AM05 gives the Hf<sub>Nb</sub> defect in NbCo<sub>4</sub>Ni intermetallic (F-43m) (1/4 substitution) a density of electronic states g(E) within roughly 0.4 eV on either side of the Fermi level of 1.463 states/eV per atom, a near-E<sub>F</sub> spin polarization of -59.01 % and a max. atomic spin moment m<sub>s</sub> of 1.212 μB.